1. polar orthorhombic (Pca21) Hf0.5Zr0.5O2 with Ca on 3.12% of the cation sites and compensating vacancies on 1.56% of the O sites, (001) film at -1% biaxial strain, one quasi-random Zr16Hf15CaO63 cell: r2SCAN+rVV10 mean Bader charge of Ca 1.57 e, mean Bader charge of Hf 2.73 e, mean Bader charge of Zr 2.69 e, mean Bader charge of O -1.36 e